HSE06 hybrid DFT gives a (100) film of Pd8CuIn2 (about 13 Å thick (on the ordered crystal's own axes), with Ag for the outermost In) (remark: doubtful) a WF of 4.5 eV. r2SCAN meta-GGA gives the (110) facet of Fe2Ir5Ni2 (C2/m, #12) (10.6-Å-thick slab) (remark: not the ground state) a WF of 4.8 eV. r2SCAN meta-GGA predicts that the (010) facet of N2TiZr2 (C2/m, #12) (9.2-Å-thick slab) has a WF of 3.4 eV. r2SCAN meta-GGA gives the (110) facet of AuPdV (I4mm, #107) (9.7-Å-thick slab) a WF of 4.7 eV. r2SCAN meta-GGA gives the (110) surface of La2CrGa6 (Fm-3m) (6.3 Å film) (remark: not the ground state) a WF of 3.9 eV. In the lab, V (bcc, Im-3m) shows a work function of 4.3 eV (photoelectric emission). r2SCAN meta-GGA predicts that the (111) facet of V (Im-3m, #229) (3.4-Å-thick slab) has a WF of 4.2 eV. BEEF-vdW predicts that a (100)-oriented film of Co2Ni5Pd2 (approximately 10 Å thick, indexed in the ordered unit cell, with Pt on the outermost Co sites) has a WF of 5.3 eV. HSE06 hybrid DFT predicts that the (100) facet of AlNi4Zn (C2/m, #12) (15.3-Å-thick slab) has a WF of 4.2 eV.